Calculated properties

- wurtzite GaN [P63mc], zinc–vacancy complex (ZnGa–VGa), charge -1, spin 3/2, about C1 symmetry, nucleus: Ga with 4 N at 1.93 to 1.95 Å, 3.86 Å from the atom with the most spin: r2SCAN on HSE06 geometries quadrupole coupling eQVzz/h of ⁶⁹Ga 10.5 MHz, net spin on the atom (in its Voronoi cell) -0.005 electrons